First-principles data

We ran HSE on Nb$_\text{Sb}$ in stibnite diantimony trisulfide (space group Pnma, #62) (Wyckoff position 4c, coordinated by 5 S at an average distance of 2.70 Å) and found that its r$_{min}$(Nb–S), charge state q = -2 is 2.40 Å, its magnitude of the Nb displacement from its lattice site for defect charge -2 is 0.20 Å, its r$_{min}$(Nb–S), charge state q = -4 is 2.43 Å and its magnitude of the Nb displacement from its lattice site for defect charge -4 is 0.29 Å.